crystal	system	functional	remark	result
c-boron nitride	Mn on the B site (Mn_{B}), μ_tot(q = +1) = 3 μB, μ_tot(q = 0) = 4 μB, q = +1 in a metastable atomic configuration	HISS + one-dimensional multiphonon theory with HSE06 coupling	from an extrapolated curve; such values missed their lab check badly, and real capture can be far faster	σp(T = 300 K) for direct multiphonon capture of a hole at a defect of charge 0 4e-18 cm²
non-crystalline Ga-Zn oxide of metal composition Ga:Zn = 1:5	O atom (bonded to 1 Ga and 3 Zn; to 1 Ga and 2 Zn without the defect; 3.49 Å from the defect) at interstitial H (charge -1; as a hydroxyl; nearest metals Zn at 2.4 Å, Zn at 2.5 Å, Zn at 2.5 Å, Zn at 2.6 Å and Ga at 2.8 Å)	r2SCAN meta-GGA	such values missed their lab check; a learned potential made the glass; metals trap two of the electrons, and in HSE06 such forms are almost never as stable as charge +1; includes a lasting rearrangement of the glass	nuclear quadrupole coupling constant C_Q of ¹⁷O -1.92 MHz; EFG asymmetry parameter η 0.42
cubic diamond (carbon)	substitutional Mg atom (Mg_{C}), overall spin moment 3 μB when the defect charge is +1, 2 μB when it is 0	r2SCAN meta-GGA	such energies were too low in their lab check	vertical optical emission energy, conduction band to defect, charge +1 before capture 3.44 eV; vertical optical ionization energy, electron to the conduction band, initial charge state 0 3.59 eV; vertical luminescence energy for valence-band hole capture, initial defect charge 0 0.76 eV; vertical absorption energy for exciting a valence band electron to the defect at charge +1 0.92 eV
transition state of the gas-phase protolysis Ti(CH3)2Cp2 + HI → Ti(CH3)Cp2I + CH4	singlet channel, step 1 out of 2	ωB97X-D3(BJ)	-	imaginary-mode wavenumber (magnitude) 813 1/cm; Hirshfeld charge of the first reactant fragment 0.18 e